## LaYMg4Cd2 (P4/mmm)
HSE06 results
elastic constant C33: 63.94 GPa
elastic constant C44: 35.34 GPa
highest zone-centre vibration of the computed cell: 234.9 cm⁻¹
energy of mixing from LaYCd6 and LaYMg6 in the P4/mmm structure: 15.29 meV/atom
Poisson's ratio (Hill average): 0.245
longitudinal speed of sound in a polycrystal: 4.119 km/s

## monoclinic Se$_{4}$SnW (P2/m)
r2SCAN+rVV10 results
density of states within about 0.4 eV of the Fermi level: 0.423 states/eV per atom

## La3Y2Sn3 (P63/mcm), neutral Y vacancy, 32-atom cell, from the pure elements
r²SCAN results
formation energy: 1.79 eV

## monoclinic CuLaSrTe$_{3}$ (P2$_{1}$/m), (010) surface plane, 6.6 Å slab
r²SCAN results
ionization energy: 4.38 eV

## orthorhombic Cd$_{2}$MgSSe$_{2}$ (Cmc2$_{1}$)
HISS results
calculated band gap: 2.83 eV

## InAu2SbBi2 (R3m), (11-20) surface, 7.1 Å film
HSE06 results
remark: doubtful: it includes the strain energy of another functional's geometry
surface energy: 0.41 J/m2

## tetragonal La$_{2}$O$_{2}$Pd (I4/mmm)
PBEsol results
remark: doubtful
mean electron effective mass: 0.62 m_e

## trigonal Cu$_{2}$InLaO$_{4}$ (P-3m1), (11-20) surface plane, 3.6 Å slab
HSE12s+SOC results
calculated smallest direct gap: 2.603 eV